Relaxed structures from a DFT study of an ordered alloy with Al on 1 of 16 Ru sites in Ru (P63/mmc); neutral Ru15Al cell of symmetry P-6m2, in tension along [0001]

They can include metastable forms, forms that only their symmetry keeps from distorting, and reference structures, such as a clean host or a free molecule. Many lattices were held, and may come from another functional.

The crystal with its guest (Ru15Al), relaxed in r2SCAN with the lattice free:
{"group": "P-6m2", "cell": {"a": 5.411, "c": 8.54}, "sites": [["Al", "1a", 0, 0, 0], ["Ru", "1b", 0, 0, 0.5], ["Ru", "2i", "2/3", "1/3", 0.2496], ["Ru", "3j", 0.5021, 0.0042, 0], ["Ru", "3k", 0.5022, 0.0044, 0.5], ["Ru", "6n", 0.1663, 0.3326, 0.2528]]}

The crystal with its guest (Ru15Al), relaxed in r2SCAN with its tensile strain held at 1% and its other strains free:
{"group": "P-6m2", "cell": {"a": 5.397, "c": 8.625}, "sites": [["Al", "1e", "2/3", "1/3", 0], ["Ru", "1f", "2/3", "1/3", 0.5], ["Ru", "2h", "1/3", "2/3", 0.2494], ["Ru", "3j", 0.1687, 0.3374, 0], ["Ru", "3k", 0.1689, 0.3379, 0.5], ["Ru", "6n", 0.3339, 0.167, 0.2534]]}

The crystal with its guest (Ru15Al), relaxed in r2SCAN with its tensile strain held at 2.5% and its other strains free:
{"group": "P-6m2", "cell": {"a": 5.379, "c": 8.753}, "sites": [["Al", "1e", "2/3", "1/3", 0], ["Ru", "1f", "2/3", "1/3", 0.5], ["Ru", "2h", "1/3", "2/3", 0.2489], ["Ru", "3j", 0.1685, 0.337, 0], ["Ru", "3k", 0.169, 0.338, 0.5], ["Ru", "6n", 0.3336, 0.1668, 0.2544]]}

The crystal with its guest (Ru15Al), relaxed in r2SCAN with its tensile strain held at 5% and its other strains free:
{"group": "P-6m2", "cell": {"a": 5.352, "c": 8.967}, "sites": [["Al", "1a", 0, 0, 0], ["Ru", "1b", 0, 0, 0.5], ["Ru", "2i", "2/3", "1/3", 0.2477], ["Ru", "3j", 0.5015, 0.0029, 0], ["Ru", "3k", 0.5024, 0.0047, 0.5], ["Ru", "6n", 0.1668, 0.3337, 0.2566]]}

The crystal with its guest (Ru15Al), relaxed in r2SCAN with its tensile strain held at 7.5% and its other strains free:
{"group": "P-6m2", "cell": {"a": 5.329, "c": 9.18}, "sites": [["Al", "1a", 0, 0, 0], ["Ru", "1b", 0, 0, 0.5], ["Ru", "2i", "2/3", "1/3", 0.2455], ["Ru", "3j", 0.501, 0.002, 0], ["Ru", "3k", 0.5023, 0.0046, 0.5], ["Ru", "6n", 0.1673, 0.3345, 0.2594]]}

The crystal with its guest (Ru15Al), relaxed in r2SCAN with its tensile strain held at 10% and its other strains free:
{"group": "P-6m2", "cell": {"a": 5.304, "c": 9.394}, "sites": [["Al", "1a", 0, 0, 0], ["Ru", "1b", 0, 0, 0.5], ["Ru", "2i", "2/3", "1/3", 0.2353], ["Ru", "3j", 0.5001, 0.0002, 0], ["Ru", "3k", 0.5028, 0.0056, 0.5], ["Ru", "6n", 0.1675, 0.335, 0.2643]]}

The crystal with its guest (Ru15Al), relaxed in r2SCAN with its tensile strain held at 15% and its other strains free:
{"group": "P-6m2", "cell": {"a": 5.256, "c": 9.821}, "sites": [["Al", "1e", "2/3", "1/3", 0], ["Ru", "1f", "2/3", "1/3", 0.5], ["Ru", "2h", "1/3", "2/3", 0.2216], ["Ru", "3j", 0.1654, 0.3309, 0], ["Ru", "3k", 0.1703, 0.3405, 0.5], ["Ru", "6n", 0.3323, 0.1661, 0.2734]]}

The crystal with its guest (Ru15Al), relaxed in r2SCAN with its tensile strain held at 12.5% and its other strains free:
{"group": "P-6m2", "cell": {"a": 5.28, "c": 9.607}, "sites": [["Al", "1a", 0, 0, 0], ["Ru", "1b", 0, 0, 0.5], ["Ru", "2i", "2/3", "1/3", 0.2275], ["Ru", "3j", 0.0014, 0.5007, 0], ["Ru", "3k", 0.5032, 0.0065, 0.5], ["Ru", "6n", 0.1672, 0.3344, 0.269]]}

The crystal with its guest (Ru15Al), relaxed in r2SCAN with its tensile strain held at 17.5% and its other strains free:
{"group": "P-6m2", "cell": {"a": 5.234, "c": 10.034}, "sites": [["Al", "1a", 0, 0, 0], ["Ru", "1b", 0, 0, 0.5], ["Ru", "2i", "2/3", "1/3", 0.2167], ["Ru", "3j", 0.0032, 0.5016, 0], ["Ru", "3k", 0.5047, 0.0094, 0.5], ["Ru", "6n", 0.1667, 0.3334, 0.279]]}

The crystal with its guest (Ru15Al), relaxed in PBEsol with the lattice free:
{"group": "P-6m2", "cell": {"a": 5.387, "c": 8.515}, "sites": [["Al", "1e", "2/3", "1/3", 0], ["Ru", "1f", "2/3", "1/3", 0.5], ["Ru", "2h", "1/3", "2/3", 0.2496], ["Ru", "3j", 0.1686, 0.3371, 0], ["Ru", "3k", 0.1688, 0.3375, 0.5], ["Ru", "6n", 0.3337, 0.1669, 0.2529]]}

The crystal with its guest (Ru15Al), relaxed in PBEsol with its tensile strain held at 1% and its other strains free:
{"group": "P-6m2", "cell": {"a": 5.374, "c": 8.601}, "sites": [["Al", "1a", 0, 0, 0], ["Ru", "1b", 0, 0, 0.5], ["Ru", "2i", "2/3", "1/3", 0.2494], ["Ru", "3j", 0.5018, 0.0036, 0], ["Ru", "3k", 0.5021, 0.0042, 0.5], ["Ru", "6n", 0.1666, 0.3331, 0.2536]]}

The crystal with its guest (Ru15Al), relaxed in PBEsol with its tensile strain held at 2.5% and its other strains free:
{"group": "P-6m2", "cell": {"a": 5.356, "c": 8.728}, "sites": [["Al", "1a", 0, 0, 0], ["Ru", "1b", 0, 0, 0.5], ["Ru", "2i", "2/3", "1/3", 0.249], ["Ru", "3j", 0.5016, 0.0033, 0], ["Ru", "3k", 0.5022, 0.0044, 0.5], ["Ru", "6n", 0.1667, 0.3335, 0.2546]]}

The crystal with its guest (Ru15Al), relaxed in PBEsol with its tensile strain held at 5% and its other strains free:
{"group": "P-6m2", "cell": {"a": 5.33, "c": 8.941}, "sites": [["Al", "1a", 0, 0, 0], ["Ru", "1b", 0, 0, 0.5], ["Ru", "2i", "2/3", "1/3", 0.248], ["Ru", "3j", 0.5014, 0.0027, 0], ["Ru", "3k", 0.5022, 0.0045, 0.5], ["Ru", "6n", 0.167, 0.3341, 0.2567]]}

The crystal with its guest (Ru15Al), relaxed in PBEsol with its tensile strain held at 7.5% and its other strains free:
{"group": "P-6m2", "cell": {"a": 5.306, "c": 9.154}, "sites": [["Al", "1e", "2/3", "1/3", 0], ["Ru", "1f", "2/3", "1/3", 0.5], ["Ru", "2h", "1/3", "2/3", 0.2462], ["Ru", "3j", 0.1676, 0.3352, 0], ["Ru", "3k", 0.1689, 0.3377, 0.5], ["Ru", "6n", 0.3317, 0.1659, 0.2594]]}

The crystal with its guest (Ru15Al), relaxed in PBEsol with its tensile strain held at 10% and its other strains free:
{"group": "P-6m2", "cell": {"a": 5.283, "c": 9.367}, "sites": [["Al", "1a", 0, 0, 0], ["Ru", "1b", 0, 0, 0.5], ["Ru", "2i", "2/3", "1/3", 0.2381], ["Ru", "3j", 0.5003, 0.0005, 0], ["Ru", "3k", 0.5024, 0.0049, 0.5], ["Ru", "6n", 0.1677, 0.3354, 0.2637]]}

The crystal with its guest (Ru15Al), relaxed in PBEsol with its tensile strain held at 15% and its other strains free:
{"group": "P-6m2", "cell": {"a": 5.233, "c": 9.793}, "sites": [["Al", "1e", "2/3", "1/3", 0], ["Ru", "1f", "2/3", "1/3", 0.5], ["Ru", "2h", "1/3", "2/3", 0.2232], ["Ru", "3j", 0.1656, 0.3312, 0], ["Ru", "3k", 0.1693, 0.3385, 0.5], ["Ru", "6n", 0.3317, 0.1659, 0.2722]]}

The crystal with its guest (Ru15Al), relaxed in PBEsol with its tensile strain held at 17.5% and its other strains free:
{"group": "P-6m2", "cell": {"a": 5.21, "c": 10.006}, "sites": [["Al", "1a", 0, 0, 0], ["Ru", "1b", 0, 0, 0.5], ["Ru", "2i", "2/3", "1/3", 0.2183], ["Ru", "3j", 0.0027, 0.5013, 0], ["Ru", "3k", 0.5033, 0.0066, 0.5], ["Ru", "6n", 0.167, 0.3341, 0.2772]]}

The crystal with its guest (Ru15Al), relaxed in PBEsol with its tensile strain held at 12.5% and its other strains free:
{"group": "P-6m2", "cell": {"a": 5.258, "c": 9.58}, "sites": [["Al", "1e", "2/3", "1/3", 0], ["Ru", "1f", "2/3", "1/3", 0.5], ["Ru", "2h", "1/3", "2/3", 0.2294], ["Ru", "3j", 0.1661, 0.3322, 0], ["Ru", "3k", 0.1692, 0.3383, 0.5], ["Ru", "6n", 0.3317, 0.1658, 0.2679]]}

The crystal with its guest (Ru15Al), relaxed in RPBE with the lattice free:
{"group": "P-6m2", "cell": {"a": 5.473, "c": 8.644}, "sites": [["Al", "1a", 0, 0, 0], ["Ru", "1b", 0, 0, 0.5], ["Ru", "2i", "2/3", "1/3", 0.2496], ["Ru", "3j", 0.502, 0.0041, 0], ["Ru", "3k", 0.5022, 0.0044, 0.5], ["Ru", "6n", 0.1664, 0.3327, 0.2529]]}

The crystal with its guest (Ru15Al), relaxed in RPBE with its tensile strain held at 1% and its other strains free:
{"group": "P-6m2", "cell": {"a": 5.459, "c": 8.73}, "sites": [["Al", "1a", 0, 0, 0], ["Ru", "1b", 0, 0, 0.5], ["Ru", "2i", "2/3", "1/3", 0.2494], ["Ru", "3j", 0.502, 0.0039, 0], ["Ru", "3k", 0.5022, 0.0045, 0.5], ["Ru", "6n", 0.1664, 0.3329, 0.2535]]}

The crystal with its guest (Ru15Al), relaxed in RPBE with its tensile strain held at 2.5% and its other strains free:
{"group": "P-6m2", "cell": {"a": 5.441, "c": 8.86}, "sites": [["Al", "1e", "2/3", "1/3", 0], ["Ru", "1f", "2/3", "1/3", 0.5], ["Ru", "2h", "1/3", "2/3", 0.2489], ["Ru", "3j", 0.1684, 0.3369, 0], ["Ru", "3k", 0.169, 0.338, 0.5], ["Ru", "6n", 0.3334, 0.1667, 0.2546]]}

The crystal with its guest (Ru15Al), relaxed in RPBE with its tensile strain held at 5% and its other strains free:
{"group": "P-6m2", "cell": {"a": 5.415, "c": 9.076}, "sites": [["Al", "1a", 0, 0, 0], ["Ru", "1b", 0, 0, 0.5], ["Ru", "2i", "2/3", "1/3", 0.2478], ["Ru", "3j", 0.5014, 0.0029, 0], ["Ru", "3k", 0.5024, 0.0047, 0.5], ["Ru", "6n", 0.1669, 0.3339, 0.2568]]}

The crystal with its guest (Ru15Al), relaxed in RPBE with its tensile strain held at 7.5% and its other strains free:
{"group": "P-6m2", "cell": {"a": 5.392, "c": 9.292}, "sites": [["Al", "1e", "2/3", "1/3", 0], ["Ru", "1f", "2/3", "1/3", 0.5], ["Ru", "2h", "1/3", "2/3", 0.2457], ["Ru", "3j", 0.1676, 0.3352, 0], ["Ru", "3k", 0.169, 0.3379, 0.5], ["Ru", "6n", 0.3319, 0.166, 0.2597]]}

The crystal with its guest (Ru15Al), relaxed in RPBE with its tensile strain held at 10% and its other strains free:
{"group": "P-6m2", "cell": {"a": 5.368, "c": 9.508}, "sites": [["Al", "1a", 0, 0, 0], ["Ru", "1b", 0, 0, 0.5], ["Ru", "2i", "2/3", "1/3", 0.2364], ["Ru", "3j", 0.5001, 0.0003, 0], ["Ru", "3k", 0.5027, 0.0054, 0.5], ["Ru", "6n", 0.1675, 0.3351, 0.2647]]}

The crystal with its guest (Ru15Al), relaxed in RPBE with its tensile strain held at 15% and its other strains free:
{"group": "P-6m2", "cell": {"a": 5.32, "c": 9.94}, "sites": [["Al", "1a", 0, 0, 0], ["Ru", "1b", 0, 0, 0.5], ["Ru", "2i", "2/3", "1/3", 0.2224], ["Ru", "3j", 0.0022, 0.5011, 0], ["Ru", "3k", 0.5033, 0.0065, 0.5], ["Ru", "6n", 0.1673, 0.3345, 0.2734]]}

The crystal with its guest (Ru15Al), relaxed in RPBE with its tensile strain held at 17.5% and its other strains free:
{"group": "P-6m2", "cell": {"a": 5.297, "c": 10.156}, "sites": [["Al", "1a", 0, 0, 0], ["Ru", "1b", 0, 0, 0.5], ["Ru", "2i", "2/3", "1/3", 0.2176], ["Ru", "3j", 0.0028, 0.5014, 0], ["Ru", "3k", 0.5043, 0.0086, 0.5], ["Ru", "6n", 0.1667, 0.3334, 0.2788]]}

The crystal with its guest (Ru15Al), relaxed in RPBE with its tensile strain held at 12.5% and its other strains free:
{"group": "P-6m2", "cell": {"a": 5.344, "c": 9.724}, "sites": [["Al", "1e", "2/3", "1/3", 0], ["Ru", "1f", "2/3", "1/3", 0.5], ["Ru", "2h", "1/3", "2/3", 0.2283], ["Ru", "3j", 0.1661, 0.3322, 0], ["Ru", "3k", 0.1697, 0.3394, 0.5], ["Ru", "6n", 0.3322, 0.1661, 0.269]]}

The crystal with its guest (Ru15Al), relaxed in RPBE with its tensile strain held at 11.25% and its other strains free:
{"group": "P-6m2", "cell": {"a": 5.356, "c": 9.616}, "sites": [["Al", "1a", 0, 0, 0], ["Ru", "1b", 0, 0, 0.5], ["Ru", "2i", "2/3", "1/3", 0.2323], ["Ru", "3j", 0.0004, 0.5002, 0], ["Ru", "3k", 0.5028, 0.0057, 0.5], ["Ru", "6n", 0.1673, 0.3346, 0.2667]]}
